| crystal | symmetry | theory | rigidity modulus [GPa] | tensile modulus [GPa] |
|---|---|---|---|---|
| FeW$_7$(P$_2$O$_7$)$_8$ | No. 2 | r2SCAN+U | 46 | 109 |
| Li$_2$RhGa | No. 216 | GGA-PBEsol | 39 | 103 |
| Sr6Nb7O21 | R-3 | r²SCAN | 99 | 254 |
| Ba2Zn(PO4)2 | C2/m | r²SCAN | 23 | 62 |
| Zn$_4$BeS$_5$ | No. 82 | r2SCAN+rVV10 | 41 | 105 |
| LuThNi$_{10}$ | No. 47 | r²SCAN | 74 | 195 |
| Sr3ZnO | Pm-3m | r²SCAN | 16 | 43 |
| CdZn$_3$Ge$_4$N$_8$ | No. 1 | r2SCAN+rVV10 | 94 | 241 |
| Sr$_3$CuGe$_2$ | No. 62 | r2SCAN+rVV10 | 17 | 44 |
| Zr$_8$O$_2$N$_3$ | No. 166 | r²SCAN | 59 | 161 |
| TiCoSi | No. 62 | GGA-PBEsol | 109 | 277 |
| NbAl | No. 65 | r²SCAN | 75 | 194 |
| TaZn$_2$Ga | No. 123 | r²SCAN | 90 | 225 |
| Sc$_5$NbN$_6$ | No. 12 | r²SCAN | 178 | 425 |
| FeCoGe4 | Cmmm, orthorhombic | r²SCAN | 62 | 157 |
| quaternary Heusler VFeCoSi | - | r²SCAN | 114 | 294 |
| CdGeSbAs | No. 9 | r2SCAN+rVV10 | 26 | 68 |
| Pb$_2$Se$_5$ | No. 1 | r2SCAN+rVV10 | 16 | 41 |
| pyrochlore indium disilicate | - | r²SCAN | 109 | 287 |
| Ga4AsP3 | P-43m | r²SCAN | 55 | 136 |
| OsGe | No. 198 | r²SCAN | 73 | 194 |
| Pr2Pd21P6 | Fm-3m | r²SCAN | 41 | 113 |
| YIn$_2$Te$_4$ | No. 166 | r²SCAN | 8 | 21 |
| ScTi$_3$C$_4$ | No. 221 | r²SCAN | 157 | 384 |